Calculated properties

According to DFT-PBEsol, SiSSe (P1, No. 1) has a formation energy from the elements of -0.5 eV per atom.

According to DFT-PBE, Al₂InYO₆ (R3, No. 146) has a formation energy from the elements of -2.7 eV per atom.